{"formula": "o-hafnia", "sg": "Pca2_1", "case": "hafnium vacancy defect, total magnetization (μB): 0 for q = -2, 1 for q = -3, metastable minimum for q = -2", "xc": "DD-r2SCAN", "remark": "a lower electronic state was found; one charge is never the lowest (negative U); such values missed their lab check", "vertical luminescence energy for conduction-band electron capture, initial defect charge -2 [eV]": 0.20, "vertical photoionization energy for hole emission from charge state -2 [eV]": 6.67}